clean monoclinic HfO₂(1̄11) surface, band of the C-H stretch of CH3 bonded to N (the higher in wavenumber of 2 such; one mode per cell) at the reacting site after the step SiMe2(NMe2)2 → SiMe2(NMe2)* + NMe2*, 1.3 nm² supercell
functional: PBEsol
remark: not checked against measurements; the product may have lower forms
out-of-plane IR intensity per cell: 1.3 km/mol

hydroxylated α-Al₂O₃(0001) surface with 15.3 bridging OH groups per nm², O atom (in C2H6AlO; bonded to C and Al; accepting an H bond from O) of the adsorbed product of the step O-AlMe2* + H2O2 → O-AlMe(OMe)* + H2O (earlier: AlMe3 monomer binds at O-H and loses Me as CH4), surface concentration Γ = 0.73 nm⁻²
functional: r2SCAN ΔSCF on r2SCAN+rVV10 geometries
remark: not checked against measurements; the product may have lower forms
O 1s core-level shift with respect to O bound to H and another O in gaseous H₂O₂: -5.42 eV
O 1s initial-state CLS relative to the O bonded to H and O in the free H₂O₂ molecule: -3.45 eV
final-state contribution to the O 1s core-level shift vs. gas-phase H₂O₂ O bonded to H and O: -1.97 eV

the reaction H2O2* → OOH* + H* on Mo(110) precovered with 8.9 Cl per nm², 1.12 nm² cell
functional: rev-vdW-DF2
remark: this method missed its lab check on clean surfaces' barriers; an adsorbed state may be short-lived; only a state on top of the layer, and a chemisorbed one may have been missed; only an estimate, as no saddle converged; a reactant or product has no intact minimum
barrier height from the adsorbed reactant to the transition state: 0.94 eV

bare Ta(110) surface, ordered monolayer of the phosphonic acid C11H23O3P (R-PO(OH)2 → RPO3H* + ½ H2, R = undec-10-enyl), coverage 4.35 molecules nm⁻², 1 per surface cell
functional: r2SCAN+rVV10 on rev-vdW-DF2 geometries
remark: not checked against measurements
reaction energy per molecule relative to the uncoated surface and gas-phase molecules (negative = favorable): -4.09 eV
surface work function prior to functionalisation: 5.01 eV

ZrB₂ (P6/mmm), antimony impurity atoms dissolved, element-rich limits at μ_i = μ_i(pure element) or where a vacancy formation energy reaches zero, other compounds neglected
functional: RPBE on r2SCAN geometries
remark: the same calculation in r2SCAN missed its lab check; may not be converged with the cell's size; this route is in doubt
equilibrium activation energy Q for diffusion via Zr vacancies in the Zr-rich limit, measured from its lowest-energy site: 10.48 eV
equilibrium E_a for Zr-vacancy-assisted diffusion from the ground-state site, B-rich: 6.22 eV

Al(C₂H₅)₃ adsorbate on the IrAl(110) slab with mixed Al–Ir termination and a pre-existing Cl adlayer of 6.8 atoms/nm², 1.02 nm² surface supercell
functional: optB88-vdW//rev-vdW-DF2
remark: the same calculation in rev-vdW-DF2 missed its lab check on clean surfaces; an adsorbed state may be short-lived; it may split as it lands; a bond is so stretched that an adsorbate may be little more than its pieces; it binds differently on the clean surface
ΔE_ads relative to the clean surface (positive = weaker adsorption): 0.57 eV

reaction TaH2(NH2)Cp2* → TaH2Cp2* + NH2* on N-terminated ε-TaN(10-11)
functional: harmonic transition-state theory on optB88-vdW//rev-vdW-DF2
remark: the same calculation in rev-vdW-DF2 missed its lab check on barriers; an adsorbate's ring lies on the surface, and has nearly left its metal; the barrier may be too low, as DFT didn't follow the whole path
lg(k_rev/s⁻¹) at 300 °C, site-normalised, unit coverages: -5.2

gaseous SbO2Br, name: bromodioxoantimony
functional: binary-encounter-Bethe (BEB) theory on G0W0 levels//ωB97X-D3(BJ)
remark: not checked against measurements
electron-impact TICS at 100 eV: 10.6 Å²
electron-impact TICS at 200 eV: 8.47 Å²
electron-impact TICS at 500 eV: 5.01 Å²
electron-impact TICS at 1000 eV: 3.04 Å²

ordered Mg₀.₇₅Cd₀.₂₅Te (P4̄3m), substitutional Ir on the Mg site (Ir(Mg)), ordered alloy
functional: r2SCAN+rVV10
Bader charge on Ir for defect charge state q = +2: -0.17 e
Bader charge on Ir for defect charge state q = 0: -0.11 e
Bader charge on Ir for defect charge state q = -1: -0.28 e

an O vacancy with added N near the interface of amorphous HfO2 on amorphous InGa3Zn2O8, 2.5 Å into the amorphous InGa3Zn2O8 from interface 1
functional: HISS
remark: one site in one model; includes a wider rearrangement of the stack; its depth differs with its charge; the same calculation in HSE06 missed its lab check
(+5/+4) charge transition level above the VBM of amorphous InGa₃Zn₂O₈: 1.35 eV

Mg on Ga's site with added H near the interface of Si3N4 on the polar faces of GaN, interface 1 (Si₃N₄ on Ga-polar GaN(0001)), 3.2 Å into the GaN
functional: r2SCAN
remark: one site in one model; shallow levels aren't counted; its depth differs with its charge
charge state stable throughout the band gap of GaN: 0.00 e

a-SiO₂ (4.1 OH/nm²), band of the bend of OH bonded to Si (mixed with the motion of the slab's own bonds; the 3rd highest in wavenumber of 3 such; one mode per cell) at the reacting site before the step O-H* + SiMe3(NMe2) → O-SiMe2(NMe2)* + CH4, 1.5 nm² supercell
functional: PBEsol
remark: not checked against measurements; one small patch, and a learned potential made the glass; less sure, as it couples to atoms that were held; rough, from few k-points
in-plane IR intensity per cell (x + y): 360 km/mol

N-doped Pca2₁ ZrO₂ with N substituting on 3.12% of the anion sublattice and compensating O vacancies on 1.56% of O sites, (001) film, in-plane strain 0% (biaxial), Zr₃₂O₆₁N₂ cell, uniform P → −P with polar and spacer layers swapped
functional: r2SCAN
remark: not checked against measurements
polarization switching barrier: 47.2 meV per formula unit
energy difference between the reversed and initial states at fixed dopant positions: 32.2 meV per formula unit
spontaneous polarisation along c, taken as half the switched charge: 48.6 μC cm⁻²

the aqueous cleavage of the Si-O bond of Si(OSiH3)F2-OSiH3 (a cluster model of SiO2) by acid hydrolysis with H3O⁺, 2 further explicit waters, etchant at 1 mol/L, associative path
functional: r2SCAN-D4/SMD//B3LYP-D4
remark: this method missed its lab check; a lower path may exist; probably too high, as the hydronium must stay beside the bond
Gibbs energy of activation at 25 °C taken as the largest increase from the reactants or any preceding minimum: 83.6 kJ mol⁻¹
log10 of the pseudo-first-order Eyring rate constant per bond in s⁻¹ at 25 °C and 1 mol/L etchant: -1.8

HfB₂ (P6/mmm), structure type AlB₂, tensile axis ∥ [0001], other σ_ij = 0
functional: r2SCAN
ρv² of the slowest elastic wave at 25% elongation: 60.4 GPa

the reaction Zr(MeCp)* + H* → Zr* + MeCpH* on Al-terminated D023-ZrAl3(110), MeCpH: 1-methylcyclopentadiene
functional: rev-vdW-DF2
remark: this method puts whole depositions too far uphill
energy of reaction with all species adsorbed separately: 2.26 eV

one S atom on free-standing monolayer 1H-WS2 with one S vacancy in the upper face
functional: HSE06-D3(BJ) on r2SCAN+rVV10 geometries
remark: barely checked against measurements
BE at the most stable site (vs. gas-phase atom, positive if bound): 6.59 eV
energy relative to an adatom on the pristine sheet, at its deepest site: -4.66 eV

AlI₃ adsorbed on Al/Ni-terminated NiAl(110) precovered with 1.2 iPr-dad per nm², 1.64 nm² cell, iPr-dad: 1,4-diisopropyl-1,4-diazabutadiene
functional: rev-vdW-DF2
remark: an adsorbed state may be short-lived
q_ads (Bader): -0.17 e
work function change upon adsorption, ΔΦ: 0.57 eV
harmonic ν_max of the adsorbate: 304 cm⁻¹

interstitially incorporated Zn in amorphous Ta₅₀N₃₂O₁₈, initial guess: largest voids, structure relaxed, mean across sites
functional: RPBE on r2SCAN geometries
remark: not checked against measurements; a learned potential made the glass; the glass settled further at some sites
solution energy with bulk zinc as the reference state: 1.28 eV

amorphous Ga-Zn oxide (Ga:Zn = 1:5), O atom (bonded to 2 Ga and 1 Zn; 3.00 Å from the defect) at an O vacancy (charge 0; the missing O was bonded to 1 Ga and 3 Zn; nearest metals Zn at 1.6 Å, Ga at 1.6 Å, Zn at 2.4 Å, Zn at 2.4 Å and Ga at 3.2 Å)
functional: r2SCAN
remark: not checked against measurements; a learned potential made the glass; with the core hole its sign may differ
initial-state O 1s core-level binding energy shift relative to the O average in the defect-free film: 0.14 eV
initial-state chemical shift of the O 1s XPS binding energy from the same atom's defect-free value: 0.01 eV

Si(100)-2×1 fully terminated by H–Si–Si–H dimers, reaction Si-H* + Ge2H6 → Si-GeH3* + GeH4 (ligand exchange on a hydrogen-ended surface; GeH3 = germyl), 1.18 nm² surface cell
functional: transition-state theory on rev-vdW-DF2//r2SCAN+rVV10
remark: not checked against measurements
lg(r/s⁻¹) per vacant site for reaction from the gas phase at 100 °C and 1 Torr: -22.6
lg(r/s⁻¹) per vacant site for reaction from the gas phase at 200 °C and 1 Torr: -17.4
lg(r/s⁻¹) per vacant site for reaction from the gas phase at 300 °C and 1 Torr: -14.0
lg(r/s⁻¹) per vacant site for reaction from the gas phase at 400 °C and 1 Torr: -11.6
log10 of the rate constant (s⁻¹) for reaction from the adsorbed state at 100 °C: -15.6
log10 of the rate constant (s⁻¹) for reaction from the adsorbed state at 200 °C: -9.6

aqueous conversion of [WO2(C2H3O2)2(OH)(H2O)]⁻ (distorted octahedral, singlet, ligand bound by 2 carboxyl O) to [WO3(C2H3O2)(C2H4O2)]⁻ (octahedral, singlet, ligand bound by 3 carboxyl O, protonated at carboxyl O), balanced by liquid water; ligand, in any protonation state: acetate
functional: r2SCAN-D4/SMD//B3LYP-D4 with no outer waters
remark: not checked against measurements
ΔG°(25 °C): -6.6 kJ mol⁻¹

bare InP(110) surface with no adsorbates, band of the Hf-Cl stretch of Cl bonded to Hf (one mode per cell) at the reacting site after the step HfCl4 → HfCl3* + Cl*, 1.5 nm² supercell
functional: r2SCAN+rVV10
remark: noisy force constants; the product may have lower forms
ν̃_harm: 409 cm⁻¹

cubic BN, complex formed by substitutional Be on the B site and a vacancy on the N sublattice (Be(B)–V(N)), charge +1, spin 1/2, about C3v symmetry, nucleus: B with 4 N at 1.55 to 1.57 Å, 2.57 Å from the atom with the most spin, mean of 3 alike, the lower in isotropic coupling's size of 2 such
functional: DD-PBE0 on HSE06 geometries
remark: the sign means little, as η is near 1
nuclear quadrupole coupling constant of ¹¹B: 0.33 MHz